crystal; symmetry; system; method; calculated VBM–CBM gap [eV]
Y3RuAu2; P4/mmm; (110) slab, 9.8 Å film; vdW-DF2; 0.00